Relaxed structures from a DFT study of these cases:
- a Si dangling bond (backed by two Si and one Ge, a centre of the Pb family) with added S near the interface of SiO2 on Si0.75Ge0.25(001) strained to Si
- a Si dangling bond (backed by two Si and one Ge, a centre of the Pb family) near the interface of SiO2 on Si0.75Ge0.25(001) strained to Si

They can include metastable forms and reference structures, such as a clean host or a free molecule. Learned potentials proposed many of the starting structures, and made any amorphous part.

A periodic cell (Ge20H5O69SSi113, charge -1), relaxed in r2SCAN:
208
Lattice="10.8886 0 0 0 10.8886 0 0.5327 0.1803 30.2467" pbc="T T T"
O 8.347 2.7 0.249
O 2.837 8.186 0.157
Si 4.428 4.103 0.634
Si 1.681 7.09 0.602
Si 3.956 9.31 0.637
Si 1.304 1.27 0.711
Si 9.167 9.096 0.748
Si 7.269 1.556 0.764
Si 9.463 3.769 0.84
Si 7.476 7.37 0.759
Si 2.838 5.403 1.847
Si 5.604 8.194 1.944
Si 2.846 0.03 1.976
Si 8.343 5.515 1.969
Si 0.119 8.193 1.969
Si 5.703 2.76 2.055
Si 8.312 10.841 2.095
Si 0.067 2.595 2.179
Si 4.236 1.395 3.329
Si 1.524 4.06 3.318
Si 4.227 6.765 3.26
Si 1.49 9.544 3.349
Si 7.021 4.142 3.399
Si 9.722 6.797 3.378
Si 6.875 9.542 3.41
Si 9.633 1.268 3.522
Si 2.897 2.752 4.714
Ge 5.556 5.438 4.748
Si 2.893 8.161 4.655
Si 8.32 8.178 4.714
Si 8.332 2.747 4.782
Ge 0.164 5.401 4.761
Ge 0.145 10.812 4.846
Ge 5.532 10.902 4.791
Ge 1.56 6.824 6.133
Ge 6.968 6.831 6.149
Si 4.178 9.489 6.141
Ge 1.54 1.389 6.155
Ge 6.952 1.401 6.18
Si 4.212 4.07 6.16
Si 9.685 4.051 6.18
Si 9.632 9.468 6.196
Si 2.892 5.438 7.547
Si 8.328 5.42 7.525
Si 0.14 8.144 7.536
Si 5.568 8.186 7.532
Si 2.866 10.863 7.531
Si 0.147 2.721 7.563
Si 5.569 2.748 7.554
Si 8.315 10.878 7.552
Si 4.204 1.368 8.872
Si 9.659 1.364 8.923
Si 1.534 4.064 8.901
Si 6.971 4.075 8.904
Si 4.23 6.822 8.915
Si 9.677 6.781 8.886
Si 1.502 9.507 8.891
Si 6.938 9.527 8.902
Si 8.322 8.154 10.225
Si 2.9 2.725 10.272
Si 8.316 2.736 10.302
Ge 5.597 5.429 10.298
Ge 11.029 5.401 10.285
Si 2.878 8.196 10.28
Ge 5.541 10.9 10.276
Ge 11.02 10.856 10.299
Si 9.619 9.473 11.648
Ge 1.558 1.36 11.694
Ge 6.899 1.407 11.713
Si 4.238 4.05 11.693
Si 9.678 4.052 11.71
Ge 1.542 6.797 11.684
Ge 7.001 6.825 11.702
Si 4.188 9.559 11.7
Si 10.979 8.129 13.017
Si 5.585 8.226 13.011
Si 8.226 10.805 12.987
Si 11.053 2.702 13.057
Si 2.94 5.421 13.063
Si 8.36 5.425 13.1
Si 5.537 2.765 13.18
Si 2.886 10.9 13.159
Si 9.611 1.261 14.246
Si 1.58 4.051 14.399
Si 4.297 6.865 14.373
Si 1.466 9.43 14.362
Si 6.994 4.119 14.495
Si 9.684 6.813 14.476
Si 6.889 9.526 14.455
Si 4.201 1.403 14.61
Si 10.925 10.764 15.606
Si 8.383 2.637 15.695
Si 2.877 8.157 15.716
Ge 11.128 5.434 15.787
Ge 5.811 5.727 15.843
Si 8.321 8.219 15.794
Si 3.019 2.973 15.968
Ge 5.558 10.869 15.967
O 0.999 1.047 16.221
Si 10.056 3.685 16.942
Si 4.237 4.595 17.081
Si 1.855 6.581 17.115
Si 9.454 9.756 17.109
Si 7.303 1.145 17.153
Si 3.932 9.567 17.232
Si 0.763 2.078 17.447
O 2.261 2.718 17.457
Ge 7.029 7.141 17.492
O 3.066 5.609 17.645
O 8.385 10.894 17.645
O 5.056 3.98 18.348
H 9.587 4.102 18.27
O 1.11 7.159 18.436
O 9.99 8.938 18.426
O 6.834 2.003 18.465
S 2.662 10.454 18.53
Si 5.424 8.519 18.604
O 11.023 1.317 18.733
Si 6.34 3.394 19.125
O 7.571 4.453 19.214
Si 10.669 7.668 19.179
O 9.633 6.408 19.265
Si 8.052 6.008 19.395
O 6.025 9.805 19.474
O 4.875 7.468 19.765
Si 10.849 1.292 20.332
O 5.831 3.11 20.618
O 9.27 1.223 20.745
O 11.088 8.166 20.662
O 0.631 2.647 20.875
Si 5.635 10.394 20.936
O 4.658 0.784 21.031
O 7.744 6.343 20.975
O 0.645 10.848 20.959
O 3.239 2.961 21.251
Si 4.595 7.655 21.348
Si 4.701 2.334 21.463
O 1.584 4.979 21.616
Si 10.934 9.482 21.583
O 7.012 10.889 21.62
O 3.063 7.25 21.676
Si 8.57 0.251 21.847
Si 1.758 3.357 21.774
O 4.928 9.186 21.767
O 9.342 9.716 21.834
O 5.527 6.679 22.243
Si 7.026 6.117 22.41
Si 2.333 6.088 22.519
O 7.005 4.554 22.872
O 5.193 2.542 23.003
O 0.775 9.224 22.999
O 8.75 0.937 23.299
O 1.477 2.848 23.283
O 3.456 5.254 23.342
O 1.347 6.736 23.62
O 7.738 6.963 23.602
Si 6.204 3.506 23.821
H 1.967 3.237 24.013
Si 0.679 8.105 24.152
O 10.042 7.78 24.505
Si 8.087 1.207 24.733
O 7.203 2.562 24.676
O 5.346 4.378 24.889
Si 3.921 5.126 24.869
Si 8.608 7.23 24.933
O 7.181 10.806 25.167
O 2.759 4.206 25.544
O 1.401 8.646 25.48
O 4.038 6.577 25.562
O 8.764 5.825 25.749
O 9.311 1.444 25.769
O 7.962 8.363 25.909
O 5.442 8.827 25.958
H 2.856 10.62 26.108
Si 6.889 9.552 26.156
O 0.767 2.687 26.393
Si 4.54 7.661 26.653
Si 2.159 9.451 26.653
Si 2.045 3.568 26.841
Si 10.161 2.241 26.877
O 9.374 3.622 27.228
Si 8.988 5.202 27.223
O 3.249 8.408 27.291
O 3.127 2.621 27.576
O 5.306 4.151 27.65
O 6.936 10.172 27.663
O 1.638 4.785 27.816
O 5.396 6.834 27.765
O 1.088 9.963 27.76
O 10.194 6.04 27.941
O 5.383 1.445 27.969
O 7.612 5.377 28.049
O 10.359 1.2 28.113
Si 4.582 2.82 28.247
Si 6.03 5.449 28.325
Si 6.167 0.233 28.722
Si 0.595 5.535 28.791
Si 11.036 10.774 28.795
O 9.932 9.754 29.416
O 1.401 6.737 29.513
O 5.114 10.203 29.544
H 7.726 7.32 29.57
O 7.236 0.941 29.7
O 4.439 3.115 29.836
O 10.937 4.457 29.855
O 5.783 5.363 29.933
H 2.366 2.407 29.982
O 0.995 0.339 30.091

A periodic cell (Ge20H5O69SSi113, net moment 1 μB), relaxed in r2SCAN:
208
Lattice="10.8886 0 0 0 10.8886 0 0.5327 0.1803 30.2467" pbc="T T T"
O 8.331 2.712 0.246
O 2.82 8.198 0.154
Si 4.406 4.117 0.632
Si 1.662 7.103 0.594
Si 3.94 9.322 0.629
Si 1.286 1.279 0.706
Si 9.146 9.106 0.741
Si 7.253 1.569 0.758
Si 9.448 3.781 0.832
Si 7.457 7.379 0.754
Si 2.817 5.416 1.843
Si 5.586 8.204 1.938
Si 2.83 0.041 1.969
Si 5.686 2.772 2.049
Si 8.326 5.526 1.962
Si 0.099 8.205 1.962
Si 8.294 10.851 2.089
Si 0.052 2.609 2.173
Si 4.219 1.405 3.321
Si 1.506 4.072 3.313
Si 4.209 6.776 3.253
Si 1.473 9.554 3.339
Si 7.004 4.152 3.392
Si 9.704 6.807 3.37
Si 6.856 9.552 3.403
Si 9.617 1.278 3.513
Si 2.875 8.171 4.647
Si 2.88 2.761 4.706
Ge 5.538 5.447 4.738
Si 8.301 8.188 4.705
Si 8.315 2.756 4.773
Ge 0.144 5.411 4.754
Ge 0.127 10.821 4.836
Ge 5.512 10.911 4.784
Ge 1.522 1.396 6.144
Ge 1.54 6.833 6.123
Ge 6.948 6.84 6.139
Si 4.158 9.498 6.133
Ge 6.935 1.41 6.17
Si 4.195 4.078 6.151
Si 9.666 4.059 6.172
Si 9.614 9.477 6.186
Si 5.551 2.756 7.544
Si 2.873 5.446 7.535
Si 8.307 5.429 7.515
Si 5.547 8.193 7.523
Si 11.008 8.152 7.525
Si 2.847 10.87 7.522
Si 8.296 10.886 7.541
Si 11.017 2.726 7.552
Si 4.188 1.375 8.861
Si 9.64 1.37 8.912
Si 1.517 4.068 8.888
Si 6.953 4.083 8.894
Si 4.208 6.828 8.905
Si 9.656 6.788 8.875
Si 1.481 9.513 8.881
Si 6.921 9.534 8.89
Si 8.302 8.16 10.214
Si 2.883 2.73 10.26
Si 8.3 2.745 10.289
Ge 5.576 5.435 10.287
Ge 11.006 5.402 10.268
Si 2.853 8.2 10.27
Ge 5.527 10.908 10.264
Ge 10.998 10.859 10.289
Si 9.599 9.475 11.641
Ge 1.536 1.367 11.677
Ge 6.888 1.414 11.7
Si 4.219 4.054 11.681
Si 9.659 4.06 11.7
Ge 1.515 6.794 11.669
Ge 6.981 6.831 11.69
Si 4.168 9.565 11.679
Si 11.038 2.711 13.046
Si 2.911 5.417 13.048
Si 10.944 8.113 13.009
Si 5.561 8.235 12.993
Si 8.223 10.823 12.981
Si 8.337 5.43 13.091
Si 2.863 10.9 13.135
Si 5.529 2.773 13.164
Si 9.608 1.277 14.249
Si 4.274 6.864 14.344
Si 1.432 9.432 14.328
Si 1.557 4.054 14.397
Si 6.874 9.535 14.428
Si 6.979 4.125 14.492
Si 9.651 6.804 14.487
Si 4.172 1.415 14.575
Si 10.91 10.758 15.597
Si 8.376 2.65 15.694
Si 2.821 8.121 15.683
Ge 11.099 5.42 15.798
Ge 5.768 5.726 15.829
Si 8.283 8.234 15.794
Ge 5.586 10.923 15.93
Si 3.008 2.975 15.953
O 1.052 0.939 16.29
Si 10.062 3.648 16.964
Si 4.209 4.596 17.082
Si 1.818 6.567 17.126
Si 3.941 9.591 17.08
Si 9.43 9.765 17.101
Si 7.309 1.174 17.165
Si 0.781 2.039 17.451
O 2.283 2.672 17.453
Ge 6.957 7.163 17.468
O 3.037 5.605 17.652
O 8.375 10.91 17.651
O 5.025 3.974 18.344
H 9.614 4.042 18.311
O 1.084 7.169 18.44
O 9.993 8.968 18.417
O 6.824 2.022 18.473
Si 5.386 8.569 18.64
S 2.824 10.296 18.628
O 11.115 1.261 18.757
Si 6.322 3.418 19.12
O 7.543 4.495 19.159
O 9.577 6.442 19.21
Si 10.638 7.684 19.175
Si 8.004 6.043 19.398
O 6.005 9.848 19.468
O 4.816 7.519 19.766
Si 10.884 1.276 20.354
O 5.841 3.15 20.622
O 9.299 1.215 20.738
O 11.052 8.162 20.662
O 0.653 2.643 20.879
O 4.669 0.824 21.02
O 7.724 6.356 20.976
Si 5.639 10.432 20.95
O 0.67 10.825 20.978
O 3.249 2.994 21.239
Si 4.564 7.688 21.369
Si 4.709 2.374 21.471
O 1.58 4.991 21.625
Si 10.93 9.47 21.607
O 7.027 10.902 21.607
O 3.039 7.277 21.696
Si 1.769 3.371 21.782
O 4.91 9.224 21.759
Si 8.584 0.269 21.857
O 9.345 9.728 21.859
O 5.517 6.713 22.23
Si 7.011 6.141 22.423
Si 2.327 6.095 22.541
O 6.988 4.581 22.878
O 5.196 2.564 23.007
O 0.781 9.198 23.009
O 8.743 0.973 23.295
O 1.5 2.845 23.284
O 3.467 5.269 23.342
O 1.343 6.725 23.65
O 7.722 6.994 23.603
Si 6.2 3.528 23.839
H 1.964 3.244 24.028
Si 0.672 8.094 24.179
O 10.031 7.774 24.508
Si 8.082 1.224 24.738
O 7.202 2.583 24.682
O 5.338 4.395 24.902
Si 3.911 5.14 24.88
Si 8.592 7.243 24.944
O 7.171 10.82 25.152
O 2.743 4.216 25.535
O 1.385 8.647 25.501
O 4.023 6.593 25.565
O 9.305 1.449 25.771
O 8.728 5.834 25.751
O 7.956 8.386 25.91
O 5.434 8.839 25.947
H 2.838 10.631 26.101
Si 6.876 9.571 26.151
O 0.751 2.702 26.385
Si 4.534 7.679 26.654
Si 2.15 9.465 26.664
Si 2.028 3.583 26.838
Si 10.151 2.253 26.88
O 9.357 3.631 27.223
Si 8.967 5.209 27.226
O 3.248 8.428 27.298
O 3.109 2.636 27.573
O 5.283 4.169 27.652
O 6.919 10.195 27.653
O 1.621 4.804 27.805
O 5.393 6.85 27.762
O 1.083 9.978 27.772
O 10.175 6.053 27.933
O 5.364 1.462 27.967
O 10.351 1.215 28.116
O 7.597 5.379 28.059
Si 4.562 2.836 28.247
Si 6.014 5.463 28.329
Si 6.149 0.25 28.718
Si 0.577 5.55 28.783
Si 11.02 10.785 28.8
O 9.911 9.762 29.409
O 1.382 6.752 29.506
O 5.099 10.215 29.538
H 7.706 7.328 29.565
O 7.219 0.954 29.696
O 4.415 3.13 29.837
O 10.922 4.471 29.848
O 5.76 5.379 29.936
H 2.342 2.406 29.966
O 0.963 0.344 30.108

A periodic cell (Ge20H5O69SSi113, net moment 1 μB), relaxed in r2SCAN:
208
Lattice="10.8886 0 0 0 10.8886 0 0.5327 0.1803 30.2467" pbc="T T T"
O 8.33 2.711 0.241
O 2.819 8.198 0.154
Si 4.407 4.113 0.638
Si 1.663 7.102 0.594
Si 3.94 9.32 0.627
Si 1.289 1.272 0.707
Si 7.455 7.377 0.748
Si 9.145 9.101 0.738
Si 7.253 1.567 0.755
Si 9.448 3.777 0.83
Si 2.814 5.412 1.84
Si 5.584 8.201 1.933
Si 2.833 0.04 1.969
Si 5.687 2.767 2.05
Si 8.323 5.523 1.956
Si 0.097 8.202 1.959
Si 8.293 10.848 2.084
Si 0.048 2.601 2.17
Si 4.204 6.774 3.248
Si 4.218 1.404 3.32
Si 1.5 4.068 3.307
Si 1.469 9.554 3.334
Si 7.002 4.152 3.388
Si 9.699 6.805 3.366
Si 6.852 9.551 3.396
Si 9.612 1.274 3.51
Si 2.868 8.169 4.639
Si 2.874 2.76 4.7
Ge 0.137 5.407 4.746
Ge 5.532 5.446 4.732
Si 8.294 8.186 4.698
Si 8.309 2.754 4.767
Ge 0.122 10.818 4.831
Ge 5.508 10.908 4.778
Ge 1.515 1.395 6.137
Si 4.186 4.079 6.143
Ge 1.531 6.833 6.114
Ge 6.939 6.841 6.132
Si 4.149 9.497 6.122
Ge 6.927 1.41 6.162
Si 9.658 4.058 6.165
Si 9.604 9.476 6.178
Si 11.007 2.723 7.542
Si 5.541 2.756 7.534
Si 2.861 5.446 7.526
Si 8.296 5.428 7.503
Si 10.997 8.15 7.515
Si 5.534 8.193 7.512
Si 2.838 10.867 7.512
Si 8.286 10.886 7.532
Si 4.178 1.373 8.849
Si 9.628 1.371 8.902
Si 1.503 4.068 8.876
Si 6.94 4.085 8.882
Si 4.193 6.832 8.894
Si 9.642 6.789 8.863
Si 1.468 9.512 8.869
Si 6.905 9.536 8.877
Si 2.87 2.728 10.242
Si 8.282 8.161 10.198
Si 8.287 2.748 10.277
Ge 5.562 5.44 10.27
Ge 10.988 5.4 10.254
Si 2.833 8.198 10.26
Ge 5.517 10.91 10.256
Ge 10.984 10.856 10.276
Si 9.58 9.472 11.623
Ge 1.518 1.37 11.658
Ge 6.882 1.419 11.691
Si 4.207 4.055 11.656
Si 9.639 4.066 11.692
Ge 1.49 6.79 11.657
Ge 6.964 6.834 11.678
Si 4.151 9.566 11.662
Si 11.022 2.714 13.028
Si 2.89 5.406 13.022
Si 10.902 8.097 12.993
Si 5.54 8.238 12.978
Si 8.221 10.827 12.97
Si 5.521 2.79 13.142
Si 8.314 5.436 13.085
Si 2.843 10.903 13.113
Si 9.602 1.288 14.247
Si 4.253 6.846 14.311
Si 1.391 9.433 14.281
Si 1.533 4.054 14.382
Si 6.865 9.539 14.403
Si 4.153 1.437 14.534
Si 6.954 4.143 14.494
Si 9.606 6.808 14.502
Si 2.765 8.095 15.616
Si 10.887 10.742 15.585
Si 8.361 2.662 15.684
Ge 11.067 5.404 15.789
Ge 5.741 5.751 15.834
Si 8.214 8.228 15.819
Si 2.998 2.981 15.928
Ge 5.589 10.969 15.873
O 1.079 0.839 16.332
Si 4.003 9.537 16.901
Si 10.068 3.61 16.966
Si 4.182 4.604 17.069
Si 1.783 6.561 17.107
Si 9.39 9.763 17.085
Si 7.297 1.192 17.155
Si 0.799 1.988 17.445
O 2.297 2.628 17.428
Ge 6.819 7.244 17.509
O 3.005 5.61 17.641
O 8.361 10.93 17.64
O 4.981 3.969 18.337
H 9.635 3.993 18.324
O 1.035 7.167 18.409
O 9.984 8.995 18.405
O 6.797 2.036 18.457
O 11.171 1.234 18.776
Si 5.177 8.675 18.767
S 3.15 9.861 18.78
Si 6.295 3.435 19.102
O 7.506 4.521 19.108
O 9.514 6.467 19.169
Si 10.596 7.689 19.152
Si 7.939 6.076 19.379
O 6.059 9.839 19.532
O 4.862 7.489 19.864
Si 10.919 1.258 20.369
O 5.844 3.167 20.614
O 11.027 8.147 20.641
O 9.333 1.206 20.751
O 0.681 2.627 20.896
O 4.691 0.828 21.041
O 7.696 6.345 20.973
Si 5.673 10.441 21.003
O 0.695 10.795 20.981
O 3.267 2.993 21.253
Si 4.731 2.382 21.48
Si 4.597 7.692 21.459
O 1.601 4.992 21.64
Si 10.933 9.445 21.603
O 7.05 10.94 21.661
Si 1.789 3.37 21.799
O 3.063 7.292 21.776
O 4.946 9.237 21.825
Si 8.616 0.275 21.881
O 9.355 9.723 21.871
O 5.543 6.724 22.334
Si 7.043 6.138 22.446
Si 2.341 6.085 22.576
O 7.025 4.578 22.9
O 5.225 2.573 23.012
O 0.792 9.154 22.994
O 8.799 0.974 23.319
O 1.518 2.845 23.301
O 3.481 5.244 23.361
O 7.808 6.989 23.592
O 1.347 6.696 23.688
Si 6.23 3.526 23.853
H 1.984 3.242 24.044
Si 0.703 8.087 24.198
O 10.073 7.791 24.59
O 7.224 2.57 24.692
Si 8.106 1.213 24.751
O 5.367 4.391 24.917
Si 3.933 5.125 24.898
Si 8.625 7.238 24.964
O 7.192 10.805 25.146
O 1.459 8.68 25.477
O 2.769 4.197 25.552
O 4.032 6.581 25.58
O 9.314 1.431 25.802
O 8.74 5.822 25.76
O 7.955 8.369 25.921
O 5.439 8.834 25.945
Si 6.883 9.562 26.15
H 2.883 10.654 26.161
O 0.759 2.698 26.389
Si 4.546 7.673 26.662
Si 2.183 9.475 26.68
Si 2.035 3.575 26.848
Si 10.164 2.246 26.897
O 9.369 3.623 27.239
Si 8.973 5.199 27.237
O 3.266 8.423 27.315
O 3.106 2.626 27.594
O 6.921 10.193 27.65
O 5.276 4.168 27.66
O 1.623 4.803 27.804
O 5.41 6.848 27.768
O 1.087 9.964 27.77
O 10.176 6.05 27.945
O 5.369 1.461 27.966
O 10.375 1.215 28.137
O 7.6 5.362 28.065
Si 4.563 2.83 28.256
Si 6.019 5.456 28.335
Si 6.151 0.247 28.715
Si 0.582 5.547 28.787
Si 11.033 10.773 28.805
O 9.916 9.756 29.407
O 1.386 6.751 29.505
O 5.099 10.213 29.535
H 7.703 7.328 29.56
O 7.221 0.95 29.694
O 4.42 3.12 29.846
O 10.931 4.466 29.852
O 5.763 5.374 29.942
H 2.336 2.401 29.964
O 0.982 0.319 30.115

A periodic cell (Ge20H5O69SSi113, charge +1), relaxed in r2SCAN:
208
Lattice="10.8886 0 0 0 10.8886 0 0.5327 0.1803 30.2467" pbc="T T T"
O 8.331 2.713 0.234
O 2.822 8.2 0.156
Si 4.406 4.108 0.638
Si 1.668 7.103 0.592
Si 3.945 9.322 0.622
Si 1.294 1.259 0.7
Si 7.257 1.567 0.745
Si 7.454 7.373 0.738
Si 9.145 9.095 0.73
Si 9.454 3.773 0.825
Si 2.812 5.41 1.836
Si 8.324 5.521 1.945
Si 5.585 8.197 1.924
Si 2.84 0.04 1.966
Si 5.688 2.763 2.044
Si 0.096 8.201 1.952
Si 8.292 10.845 2.074
Si 0.049 2.591 2.16
Si 4.201 6.774 3.238
Si 4.219 1.405 3.315
Si 1.495 4.064 3.296
Si 1.467 9.556 3.323
Si 7 4.154 3.376
Si 9.695 6.805 3.355
Si 6.849 9.55 3.384
Si 9.608 1.272 3.5
Si 2.863 8.168 4.626
Si 2.869 2.76 4.689
Ge 0.131 5.404 4.733
Ge 5.527 5.445 4.719
Si 8.289 8.187 4.686
Si 8.305 2.755 4.754
Ge 0.117 10.816 4.819
Ge 5.505 10.905 4.768
Ge 1.507 1.397 6.122
Ge 6.919 1.412 6.146
Si 4.179 4.082 6.129
Ge 1.522 6.833 6.096
Ge 6.929 6.844 6.116
Si 4.142 9.496 6.108
Si 9.65 4.06 6.151
Si 9.597 9.479 6.164
Si 10.998 2.724 7.527
Si 5.532 2.757 7.517
Si 2.85 5.449 7.509
Si 8.284 5.431 7.485
Si 10.987 8.149 7.497
Si 5.522 8.192 7.5
Si 2.829 10.868 7.494
Si 8.276 10.889 7.516
Si 4.167 1.376 8.828
Si 9.627 6.793 8.842
Si 1.458 9.514 8.847
Si 9.615 1.375 8.886
Si 1.49 4.073 8.858
Si 6.928 4.089 8.862
Si 4.177 6.831 8.881
Si 6.894 9.54 8.858
Si 2.857 2.729 10.218
Ge 10.968 5.402 10.232
Si 2.814 8.2 10.244
Si 8.267 8.165 10.178
Ge 5.505 10.916 10.235
Si 8.275 2.758 10.258
Ge 5.546 5.436 10.255
Ge 10.971 10.855 10.252
Ge 1.495 1.38 11.629
Si 4.189 4.047 11.639
Ge 1.463 6.791 11.636
Si 9.568 9.477 11.599
Si 4.133 9.575 11.634
Ge 6.867 1.43 11.667
Si 9.619 4.078 11.675
Ge 6.945 6.839 11.652
Si 5.519 8.246 12.949
Si 8.22 10.848 12.938
Si 11.004 2.724 13.006
Si 2.859 5.398 12.991
Si 10.871 8.094 12.98
Si 5.505 2.785 13.135
Si 8.289 5.448 13.069
Si 2.82 10.91 13.079
Si 9.589 1.306 14.231
Si 1.356 9.461 14.241
Si 4.223 6.842 14.259
Si 6.86 9.554 14.349
Si 1.509 4.055 14.364
Si 4.11 1.433 14.518
Si 6.933 4.156 14.48
Si 9.572 6.812 14.499
Si 2.711 8.073 15.561
Si 10.867 10.759 15.573
Si 8.35 2.685 15.667
Ge 5.617 0.097 15.848
Ge 11.037 5.4 15.774
Ge 5.675 5.748 15.807
Si 8.184 8.27 15.805
Si 2.968 2.983 15.921
O 1.07 0.825 16.348
Si 4.016 9.527 16.74
Si 10.049 3.613 16.974
Si 4.132 4.612 17.069
Si 1.734 6.565 17.096
Si 9.365 9.797 17.076
Si 7.295 1.237 17.155
O 2.277 2.628 17.424
Ge 6.731 7.286 17.447
Si 0.78 1.986 17.452
O 2.966 5.632 17.637
O 8.343 10.966 17.64
O 4.923 3.979 18.339
H 9.607 4.005 18.328
O 6.774 2.082 18.441
O 0.972 7.182 18.382
O 9.967 9.044 18.396
S 3.311 9.593 18.707
O 11.165 1.236 18.787
Si 5.272 8.639 18.919
O 7.44 4.595 19.045
Si 6.256 3.475 19.091
O 9.418 6.534 19.115
Si 10.542 7.719 19.135
Si 7.86 6.131 19.392
O 6.128 9.844 19.619
O 5.011 7.455 20.012
Si 10.928 1.268 20.387
O 5.848 3.207 20.611
O 10.991 8.149 20.623
O 9.346 1.233 20.783
O 0.709 2.634 20.893
O 4.71 0.853 21.021
O 7.653 6.354 20.987
O 0.695 10.785 20.969
Si 5.707 10.48 21.078
O 3.281 3.009 21.257
Si 4.746 2.408 21.486
O 1.625 5.012 21.649
Si 4.66 7.709 21.594
Si 10.916 9.442 21.6
O 7.062 11.009 21.741
Si 1.804 3.387 21.809
O 3.117 7.302 21.823
Si 8.641 0.306 21.925
O 4.959 9.28 21.887
O 9.342 9.736 21.866
Si 7.095 6.151 22.508
O 5.608 6.789 22.507
Si 2.369 6.089 22.605
O 7.054 4.586 22.929
O 5.255 2.581 23.009
O 0.779 9.135 22.978
O 1.526 2.855 23.302
O 8.865 0.978 23.365
O 3.507 5.234 23.372
O 7.962 6.984 23.581
O 1.375 6.707 23.71
Si 6.254 3.524 23.873
H 1.979 3.246 24.058
Si 0.753 8.11 24.223
O 7.245 2.558 24.7
O 10.152 7.817 24.713
Si 8.127 1.202 24.782
O 5.383 4.381 24.933
Si 3.948 5.113 24.916
Si 8.693 7.241 25.005
O 7.206 10.791 25.138
O 1.575 8.761 25.427
O 2.777 4.181 25.55
O 4.037 6.568 25.596
O 8.766 5.814 25.781
O 9.309 1.414 25.856
O 7.964 8.36 25.926
O 5.448 8.82 25.935
Si 6.89 9.552 26.149
H 2.957 10.701 26.259
O 0.763 2.69 26.387
Si 4.559 7.666 26.67
Si 2.235 9.504 26.7
Si 10.178 2.241 26.927
Si 2.037 3.568 26.85
O 9.387 3.619 27.267
Si 8.985 5.192 27.261
O 3.287 8.42 27.332
O 3.105 2.622 27.6
O 6.92 10.19 27.644
O 5.272 4.169 27.665
O 1.623 4.804 27.795
O 5.43 6.848 27.773
O 1.089 9.95 27.758
O 5.373 1.462 27.962
O 10.177 6.053 27.971
O 7.605 5.347 28.076
O 10.41 1.221 28.169
Si 4.563 2.828 28.259
Si 6.024 5.451 28.342
Si 6.153 0.247 28.709
Si 0.593 5.545 28.791
Si 11.051 10.758 28.809
O 9.922 9.748 29.402
O 1.401 6.749 29.502
O 5.101 10.216 29.532
H 7.698 7.329 29.55
O 7.227 0.948 29.686
O 4.418 3.114 29.849
H 2.326 2.386 29.947
O 10.952 4.461 29.86
O 5.764 5.37 29.948
O 1.007 0.279 30.124
